Simulation summary

- CaTa2O6 [Pnma]: HSE06 hybrid DFT high-frequency dielectric constant ε∞ 4.24, lowest optical phonon frequency at Γ 48 cm-1, highest phonon frequency at Γ with the non-analytical term correction 922 cm-1
- Ag1 Al1 Cd1 Te3 [Cm, #8]: r2SCAN meta-GGA high-frequency dielectric constant ε∞ 7.70, lowest optical phonon frequency at Γ 30 cm-1, highest vibrational frequency 342 cm-1
- Ba2BiSbO6 [R-3]: r2SCANh high-frequency dielectric constant ε∞ 4.64, lowest optical phonon frequency at Γ 27 cm-1, highest phonon frequency at Γ with the non-analytical term correction 706 cm-1
- Ti3Sn2O10 [Cmm2]: r2SCAN meta-GGA high-frequency dielectric constant ε∞ 5.60, lowest optical phonon frequency at Γ -73 cm-1, highest phonon frequency at Γ with the non-analytical term correction 791 cm-1
- Cs6 Pb1 Se4 [P63mc, #186]: r2SCAN meta-GGA high-frequency dielectric constant ε∞ 4.15
- MgGeO3 ilmenite: r2SCAN+U high-frequency dielectric constant ε∞ 3.38, lowest optical phonon frequency at Γ 204 cm-1, highest phonon frequency at Γ with the non-analytical term correction 758 cm-1, ω_min of the polar optical modes 310 cm-1, static birefringence 0
- Ruddlesden–Popper Na2Gd2Ti3O10: HSE06, on the structure from r2SCAN+U high-frequency dielectric constant ε∞ 4.28
- Ag2MgSnS4 [P-42m]: r2SCAN meta-GGA high-frequency dielectric constant ε∞ 6.00
- C1 N2 O4 Pr2 Si1 [P-1, #2]: r2SCANh high-frequency dielectric constant ε∞ 3.62, lowest optical phonon frequency at Γ 64 cm-1, highest phonon frequency at Γ with the non-analytical term correction 2156 cm-1
- Na3Ga3Te2O12 [Ia-3d]: r2SCANh high-frequency dielectric constant ε∞ 3.21, lowest optical phonon frequency at Γ 91 cm-1, highest phonon frequency at Γ with the non-analytical term correction 862 cm-1
- BaAl(BO3)F2 [P-62c]: r2SCANh high-frequency dielectric constant ε∞ 2.62, lowest optical phonon frequency at Γ 81 cm-1, highest phonon frequency at Γ with the non-analytical term correction 1400 cm-1
- chalcopyrite CuAlS2: r2SCANh high-frequency dielectric constant ε∞ 5.56, lowest optical phonon frequency at Γ 82 cm-1, highest phonon frequency at Γ with the non-analytical term correction 500 cm-1
- O5 Y2 Zr1 [P21/c, #14]: r2SCAN meta-GGA high-frequency dielectric constant ε∞ 4.21, lowest optical phonon frequency at Γ 76 cm-1, highest phonon frequency at Γ with the non-analytical term correction 742 cm-1
- RaSr3Zr4O12 [P4/mmm]: r2SCANh high-frequency dielectric constant ε∞ 4.11, lowest optical phonon frequency at Γ -50 cm-1, highest phonon frequency at Γ with the non-analytical term correction 801 cm-1
- Cd3TeO6 [P21/c]: HSE06 hybrid DFT high-frequency dielectric constant ε∞ 4.13, lowest optical phonon frequency at Γ 60 cm-1, highest phonon frequency at Γ with the non-analytical term correction 745 cm-1
- Ca1 O5 Sr4 [I4/m, #87]: PBE0 high-frequency dielectric constant ε∞ 3.35, lowest optical phonon frequency at Γ 129 cm-1, highest phonon frequency at Γ with the non-analytical term correction 498 cm-1
- SrO2 [I4/mmm]: r2SCANh high-frequency dielectric constant ε∞ 3.00, lowest optical phonon frequency at Γ 126 cm-1, highest phonon frequency at Γ with the non-analytical term correction 958 cm-1
- Ba2WO5 [Pnma]: HSE06 hybrid DFT high-frequency dielectric constant ε∞ 3.94, lowest optical phonon frequency at Γ -18 cm-1, highest phonon frequency at Γ with the non-analytical term correction 869 cm-1
- Ca1 Li2 S4 Si1 [I-42m, #121]: r2SCAN meta-GGA high-frequency dielectric constant ε∞ 4.51, lowest optical phonon frequency at Γ 130 cm-1, highest phonon frequency at Γ with the non-analytical term correction 571 cm-1, average polar-mode frequency ⟨ω⟩ 154 cm-1
- KTlBr4 [Pnna]: r2SCANh high-frequency dielectric constant ε∞ 3.18, lowest optical phonon frequency at Γ 17 cm-1, highest phonon frequency at Γ with the non-analytical term correction 212 cm-1
- Na5AlO4 [Pbca]: r2SCAN0 high-frequency dielectric constant ε∞ 2.38, lowest optical phonon frequency at Γ 59 cm-1, highest phonon frequency at Γ with the non-analytical term correction 819 cm-1
- Cu1 Gd3 O6 [Amm2, #38]: HSE06, on the structure from r2SCAN+U high-frequency dielectric constant ε∞ 4.50
- Tl2SeBr6 [I4/m]: HSEsol high-frequency dielectric constant ε∞ 5.46, lowest optical phonon frequency at Γ 18 cm-1, highest phonon frequency at Γ with the non-analytical term correction 253 cm-1
- Bi2Ga4O9 [Pbam]: r2SCANh high-frequency dielectric constant ε∞ 4.09, lowest optical phonon frequency at Γ -20 cm-1, highest phonon frequency at Γ with the non-analytical term correction 891 cm-1
- Mg2Si2As3P [C2]: r2SCANh high-frequency dielectric constant ε∞ 8.04, lowest optical phonon frequency at Γ 95 cm-1, highest phonon frequency at Γ with the non-analytical term correction 485 cm-1
- Ba3ZnO4 [Pnma]: HSE06 hybrid DFT high-frequency dielectric constant ε∞ 3.97, lowest optical phonon frequency at Γ 21 cm-1, highest phonon frequency at Γ with the non-analytical term correction 542 cm-1
- Fe3 Li5 O10 Sb2 [P1, #1]: HSE06, on the structure from r2SCAN+U high-frequency dielectric constant ε∞ 3.88
- beta-VTeO4 [P21/c, #14]: HSE06, on the structure from r2SCAN+U high-frequency dielectric constant ε∞ 4.24
- ZnTe6O13 [R-3]: r2SCAN meta-GGA high-frequency dielectric constant ε∞ 4.91, lowest optical phonon frequency at Γ 52 cm-1, highest phonon frequency at Γ with the non-analytical term correction 788 cm-1, ω_min of the polar optical modes 56 cm-1, static birefringence 2.28
- two-layer pseudowollastonite (CaSiO3) [C2/c, #15]: r2SCANh high-frequency dielectric constant ε∞ 2.64, lowest optical phonon frequency at Γ 79 cm-1, highest phonon frequency at Γ with the non-analytical term correction 1186 cm-1
- ZnTe [F-43m]: r2SCAN meta-GGA high-frequency dielectric constant ε∞ 7.82; vs expt.: electronic permittivity = 7.28 (sphalerite)
- Ba1 O5 Ti2 [C2, #5]: HSE06 hybrid DFT high-frequency dielectric constant ε∞ 4.47, lowest optical phonon frequency at Γ 69 cm-1, highest phonon frequency at Γ with the non-analytical term correction 918 cm-1